Calculated properties

| formula | symmetry | case | theory | E_exf (HSE06, no dispersion) [meV Å⁻²] |
|---|---|---|---|---|
| BiReO5 | P-1 | scheme: MBD-FI, parts: layers | HSE06 without dispersion (on r2SCAN+rVV10's structures) | -0.9 |
| Cr4Si2O9F2 | P321 | scheme: MBD-FI, parts: layers | HSE06 without dispersion (on r2SCAN+U+rVV10's structures) | -3.2 |
| PbSbTeSeI | P321 | scheme: MBD-FI, parts: layers | HSE06 without dispersion (on r2SCAN+rVV10's structures) | -0.7 |
| SrCaN | P3m1 | scheme: MBD-FI, parts: layers | the tool for HSE06 with many-body dispersion | 62.1 |